Computed values

Crystal & Symmetry & Functional & Remark & Result & experiment \\
\hline
YSc$_{6}$N$_{7}$ & No. 139 & PET-OMAD-S (machine-learned potential) & - & elastic constant C$_{44}$ 153.2 GPa; isotropic Poisson ratio (VRH) 0.185; longitudinal acoustic velocity (polycrystalline average) 9.279 km s⁻¹; polycrystalline transverse sound velocity 5.769 km s⁻¹; θ$_{D}$ from the mean sound velocity 835.3 K & - \\
MgSr$_{2}$Ba & No. 123 & MACE-MPA-0 (machine-learned potential) & - & elastic constant C$_{44}$ 11.77 GPa; isotropic Poisson ratio (VRH) 0.235; longitudinal acoustic velocity (polycrystalline average) 3.023 km s⁻¹; polycrystalline transverse sound velocity 1.778 km s⁻¹; θ$_{D}$ from the mean sound velocity 161.9 K & - \\
In$_{3}$RhIrTi$_{3}$ & No. 174 & GGA-PBEsol & - & elastic constant C$_{44}$ 71.53 GPa; isotropic Poisson ratio (VRH) 0.291; longitudinal acoustic velocity (polycrystalline average) 5.043 km s⁻¹; polycrystalline transverse sound velocity 2.740 km s⁻¹; θ$_{D}$ from the mean sound velocity 352.2 K & - \\
Hg5S3Te2 & R3m & Stillinger-Weber (force field) & - & elastic constant C$_{44}$ 16.81 GPa; isotropic Poisson ratio (VRH) 0.359; longitudinal acoustic velocity (polycrystalline average) 3.064 km s⁻¹; polycrystalline transverse sound velocity 1.436 km s⁻¹; θ$_{D}$ from the mean sound velocity 158.2 K & - \\
Al$_{4}$P$_{2}$AsSb & No. 111 & PET-OMAD-S (machine-learned potential) & - & elastic constant C$_{44}$ 46.16 GPa; isotropic Poisson ratio (VRH) 0.280; Vickers hardness H$_{V}$ from an empirical formula 5.415 GPa; longitudinal acoustic velocity (polycrystalline average) 5.957 km s⁻¹; polycrystalline transverse sound velocity 3.294 km s⁻¹; θ$_{D}$ from the mean sound velocity 384.1 K & - \\
InPd$_{6}$Ti & No. 123 & PET-OMat-S (machine-learned potential) & - & elastic constant C$_{44}$ 79.27 GPa; isotropic Poisson ratio (VRH) 0.328; longitudinal acoustic velocity (polycrystalline average) 4.708 km s⁻¹; polycrystalline transverse sound velocity 2.382 km s⁻¹; θ$_{D}$ from the mean sound velocity 317.1 K & - \\
PbSr$_{4}$Se$_{5}$ & No. 87 & MACE-MPA-0 (machine-learned potential) & - & elastic constant C$_{44}$ 21.28 GPa; isotropic Poisson ratio (VRH) 0.242; longitudinal acoustic velocity (polycrystalline average) 3.983 km s⁻¹; polycrystalline transverse sound velocity 2.324 km s⁻¹; θ$_{D}$ from the mean sound velocity 244.2 K & - \\
V$_{2}$BaF$_{6}$ & No. 162 & GGA-PBEsol & not the ground state & elastic constant C$_{44}$ 27.27 GPa; maximum site-projected spin moment 2.365 μB; isotropic Poisson ratio (VRH) 0.386; longitudinal acoustic velocity (polycrystalline average) 4.617 km s⁻¹; polycrystalline transverse sound velocity 1.988 km s⁻¹; θ$_{D}$ from the mean sound velocity 266.1 K & - \\
InSr$_{2}$ & No. 139 & PET-MAD-S 1.6 (machine-learned potential) & - & elastic constant C$_{44}$ 14.00 GPa; isotropic Poisson ratio (VRH) 0.193; longitudinal acoustic velocity (polycrystalline average) 2.974 km s⁻¹; polycrystalline transverse sound velocity 1.834 km s⁻¹; θ$_{D}$ from the mean sound velocity 174.5 K & - \\
RuMnSrP$_{2}$ & No. 119 & PET-OMat-S (machine-learned potential) & not the ground state & elastic constant C$_{44}$ 35.04 GPa; isotropic Poisson ratio (VRH) 0.283; longitudinal acoustic velocity (polycrystalline average) 4.515 km s⁻¹; polycrystalline transverse sound velocity 2.484 km s⁻¹; θ$_{D}$ from the mean sound velocity 314.1 K & - \\
Al$_{3}$InP$_{3}$Sb & No. 156 & MACE-MPA-0 (machine-learned potential) & - & elastic constant C$_{44}$ 30.24 GPa; isotropic Poisson ratio (VRH) 0.307; Vickers hardness H$_{V}$ from an empirical formula 4.893 GPa; longitudinal acoustic velocity (polycrystalline average) 5.757 km s⁻¹; polycrystalline transverse sound velocity 3.038 km s⁻¹; θ$_{D}$ from the mean sound velocity 349.3 K & - \\
HfO$_{2}$ & No. 137 & PET-OMAD-S (machine-learned potential) & - & elastic constant C$_{44}$ 28.48 GPa; isotropic Poisson ratio (VRH) 0.323 & HfO2 (phase not stated): Poisson's ratio 0.25 (bulk value) \\
Pb3GeS4 & R-3m & GGA-PBEsol & - & elastic constant C$_{44}$ 55.42 GPa; isotropic Poisson ratio (VRH) 0.257; longitudinal acoustic velocity (polycrystalline average) 3.926 km s⁻¹; polycrystalline transverse sound velocity 2.247 km s⁻¹; θ$_{D}$ from the mean sound velocity 257.9 K & - \\
Ga$_{7}$P$_{3}$Bi$_{2}$Sb$_{2}$ & No. 160 & PET-OMAD-S (machine-learned potential) & - & elastic constant C$_{44}$ 22.87 GPa; isotropic Poisson ratio (VRH) 0.296; longitudinal acoustic velocity (polycrystalline average) 3.914 km s⁻¹; polycrystalline transverse sound velocity 2.105 km s⁻¹; θ$_{D}$ from the mean sound velocity 237.9 K & - \\
Zr3Cu2AuAl3 & P-62m & PET-MAD-S 1.6 (machine-learned potential) & - & elastic constant C$_{44}$ 86.15 GPa; isotropic Poisson ratio (VRH) 0.285; longitudinal acoustic velocity (polycrystalline average) 5.388 km s⁻¹; polycrystalline transverse sound velocity 2.954 km s⁻¹; θ$_{D}$ from the mean sound velocity 379.7 K & - \\
Ti3MoGe2 & P-3m1 & PET-OMat-S (machine-learned potential) & - & elastic constant C$_{44}$ 36.77 GPa; isotropic Poisson ratio (VRH) 0.345; longitudinal acoustic velocity (polycrystalline average) 5.721 km s⁻¹; polycrystalline transverse sound velocity 2.786 km s⁻¹; θ$_{D}$ from the mean sound velocity 373.6 K & - \\
CaLaPt2Zn2 & P-3m1 & GGA-PBEsol & - & elastic constant C$_{44}$ 25.71 GPa; isotropic Poisson ratio (VRH) 0.383; longitudinal acoustic velocity (polycrystalline average) 3.188 km s⁻¹; polycrystalline transverse sound velocity 1.389 km s⁻¹; θ$_{D}$ from the mean sound velocity 170.1 K & - \\
NiIr$_{4}$ & No. 87 & PET-OMat-S (machine-learned potential) & - & elastic constant C$_{44}$ 192.6 GPa; isotropic Poisson ratio (VRH) 0.273; longitudinal acoustic velocity (polycrystalline average) 5.114 km s⁻¹; polycrystalline transverse sound velocity 2.859 km s⁻¹; θ$_{D}$ from the mean sound velocity 394.5 K & - \\
GaIn$_{5}$P$_{6}$ & No. 157 & PET-MAD-S 1.6 (machine-learned potential) & - & elastic constant C$_{44}$ 28.22 GPa; isotropic Poisson ratio (VRH) 0.284; Vickers hardness H$_{V}$ from an empirical formula 5.110 GPa; longitudinal acoustic velocity (polycrystalline average) 4.914 km s⁻¹; polycrystalline transverse sound velocity 2.700 km s⁻¹; θ$_{D}$ from the mean sound velocity 307.5 K & - \\
Zn$_{2}$AgCu$_{2}$Ca & No. 164 & SevenNet-l3i5 (machine-learned potential) & - & elastic constant C$_{44}$ 15.58 GPa; isotropic Poisson ratio (VRH) 0.368; longitudinal acoustic velocity (polycrystalline average) 3.879 km s⁻¹; polycrystalline transverse sound velocity 1.770 km s⁻¹; θ$_{D}$ from the mean sound velocity 228.1 K & - \\
Zn$_{2}$HgCdSe$_{4}$ & No. 160 & SOGGA & - & elastic constant C$_{44}$ 16.69 GPa; isotropic Poisson ratio (VRH) 0.353; longitudinal acoustic velocity (polycrystalline average) 3.647 km s⁻¹; polycrystalline transverse sound velocity 1.739 km s⁻¹; θ$_{D}$ from the mean sound velocity 198.8 K & - \\
Ag$_{2}$AuTi & No. 139 & PET-OMat-S (machine-learned potential) & - & elastic constant C$_{44}$ 65.31 GPa; isotropic Poisson ratio (VRH) 0.355; longitudinal acoustic velocity (polycrystalline average) 3.927 km s⁻¹; polycrystalline transverse sound velocity 1.862 km s⁻¹; θ$_{D}$ from the mean sound velocity 241.5 K & - \\
GaNi$_{3}$La$_{2}$ & No. 187 & SevenNet-l3i5 (machine-learned potential) & - & elastic constant C$_{44}$ 14.38 GPa; isotropic Poisson ratio (VRH) 0.449; longitudinal acoustic velocity (polycrystalline average) 3.651 km s⁻¹; polycrystalline transverse sound velocity 1.116 km s⁻¹; θ$_{D}$ from the mean sound velocity 138.9 K & - \\
TiZr$_{2}$In & No. 123 & PET-MAD-S 1.6 (machine-learned potential) & - & elastic constant C$_{44}$ 57.38 GPa; isotropic Poisson ratio (VRH) 0.330; longitudinal acoustic velocity (polycrystalline average) 4.424 km s⁻¹; polycrystalline transverse sound velocity 2.227 km s⁻¹; θ$_{D}$ from the mean sound velocity 268.0 K & - \\